First-principles data

Li2CuF5 (space group C2/c) | r2SCAN | shortest Cu–F bond length: 1.86 Å | shortest Li–F bond length: 1.87 Å
Ba2Au6GaSi2 (space group R-3m) | r2SCAN | shortest Au–Si bond length: 2.37 Å | shortest Si–Si distance: 2.37 Å | shortest Au–Ga bond length: 2.57 Å | shortest Ba–Si bond length: 3.45 Å
SrMg9Zn2 (space group I41/amd) | r2SCAN | shortest Mg–Zn bond length: 2.87 Å | shortest Sr–Mg bond length: 3.71 Å
Bi3SbAs4 (space group Pm-3m) | r²SCAN+rVV10 | shortest Bi–As bond length: 2.96 Å | shortest Sb–As bond length: 2.96 Å
LaNi4Sn12 (space group Im-3) | r2SCAN | shortest Ni–Sn bond length: 2.55 Å | shortest La–Sn bond length: 3.47 Å
Sr3GaAl3 (space group C2/m) | r2SCAN | shortest Ga–Al bond length: 2.64 Å | shortest Al–Al distance: 2.77 Å | shortest Sr–Ga bond length: 3.30 Å | shortest Sr–Al bond length: 3.37 Å
Zr8Fe2Rh (space group C2/m) | r2SCAN | shortest Zr–Fe bond length: 2.32 Å | shortest Zr–Rh bond length: 2.77 Å
ZnInAlTeSe3 (space group P1) | r²SCAN+rVV10 | shortest Al–Se bond length: 2.40 Å | shortest Zn–Se bond length: 2.47 Å | shortest In–Se bond length: 2.60 Å | shortest Al–Te bond length: 2.62 Å
La4BiTe3 (space group R-3m) | r²SCAN+rVV10 | shortest La–Te bond length: 3.23 Å | shortest La–Bi bond length: 3.26 Å
NbTe4I (space group P21/c) | r²SCAN+rVV10 | shortest Te–Te distance: 2.77 Å | shortest Nb–Te bond length: 2.80 Å | shortest Te–I bond length: 3.19 Å
LuScNi4 (space group F-43m) | r2SCAN | shortest Ni–Ni distance: 2.45 Å | shortest Lu–Ni bond length: 2.87 Å | shortest Sc–Ni bond length: 2.87 Å
C9H9Cl2N3O3S (space group P-1) | r²SCAN+rVV10 | shortest H–N bond length: 1.03 Å | shortest C–H bond length: 1.08 Å | shortest C–N bond length: 1.31 Å | shortest C–C distance: 1.38 Å | shortest O–S bond length: 1.46 Å | shortest C–Cl bond length: 1.73 Å
Ca2MnSe3 (space group Pnma) | r2SCAN | shortest Mn–Se bond length: 2.49 Å | shortest Ca–Se bond length: 2.94 Å
Mn2InTaO6 (space group R3) | r²SCAN+U | shortest Ta–O bond length: 1.95 Å | shortest Mn–O bond length: 2.09 Å | shortest In–O bond length: 2.11 Å
K6O3Cl (space group P21/m) | r²SCAN+rVV10 | shortest K–O bond length: 2.53 Å | shortest K–Cl bond length: 3.16 Å
Sr2RhPdAl4 (space group Amm2) | r2SCAN | shortest Rh–Al bond length: 2.53 Å | shortest Pd–Al bond length: 2.57 Å | shortest Sr–Rh bond length: 3.02 Å | shortest Sr–Pd bond length: 3.05 Å